Simulation summary

Al3PAs2 [P3m1], neutral P-on-Al antisite (next to 1 As and 3 P), under +1.2% of biaxial strain in the (0001) plane ({111} on the underlying cubic axes), 24-atom cell, from the pure elements by PET-OMat-S (machine-learned potential) => formation energy E_f 2.69 eV
TiPtSe4 [P-3m1], neutral Pt vacancy, 24-atom cell, from the pure elements by SCAN (remark: doubtful: it includes the strain energy of another functional's geometry) => formation energy E_f 3.71 eV
zinc-blende GaP [F-43m], neutral P vacancy, 32-atom cell, P-rich by PBE (remark: doubtful: it includes the strain energy of another functional's geometry) => formation energy E_f 3.32 eV
SnGeO4 [Pnc2], neutral Ge-on-Sn antisite, 24-atom cell, from the pure elements by PBEsol+D3(BJ) (remark: doubtful: it includes the strain energy of another functional's geometry) => formation energy E_f 0.36 eV